* TaTi$_{4}$Ge$_{3}$ (space group C2/c), Ge-site As (As$_{Ge}$) (next to 2 Ge and 8 Ti), 1 in every 12 substituted: r²SCAN ΔE$_{sub}$ -0.4 eV
* MoWGeSi$_{3}$ (space group P4/mmm), W-site Fe (Fe$_{W}$) (next to 2 Ge and 8 Si), 1 in every 8 substituted: r2SCAN+rVV10 ΔE$_{sub}$ 1.3 eV
* indium vanadate-V, In-site Re (Re$_{In}$), 1 in every 4 substituted: HSE06 (remark: doubtful: it includes the strain energy of another functional's geometry) ΔE$_{sub}$ 1.1 eV
* gadolinium tantalate (space group P2/c), Ta-site Ti (Ti$_{Ta}$), 1 in every 4 substituted: vdW-DF2 (remark: doubtful: it includes the strain energy of another functional's geometry) ΔE$_{sub}$ 2.2 eV
* CdMgSi$_{2}$P$_{4}$ (space group I$\bar{4}$), Si-site B (B$_{Si}$) (site 1 of 2), 1 in every 8 substituted: PBEsol+D3(BJ) (remark: doubtful: it includes the strain energy of another functional's geometry) ΔE$_{sub}$ 1.3 eV
* SnSc$_{6}$MgN$_{8}$ (space group P$\bar{4}$2m), Sn-site Nb (Nb$_{Sn}$), 1 in every 4 substituted: PBEsol ΔE$_{sub}$ -2.0 eV
* chalcopyrite-type zinc tin phosphide, Sn-site Pt (Pt$_{Sn}$), 1 in every 10 substituted: HSE06 (remark: doubtful: it includes the strain energy of another functional's geometry) ΔE$_{sub}$ 1.6 eV
* InNiNb$_{4}$C$_{2}$ (space group P$\bar{6}$m2), Ni-site Co (Co$_{Ni}$), 1 in every 4 substituted: PET-OMat-S (machine-learned potential) ΔE$_{sub}$ 0.2 eV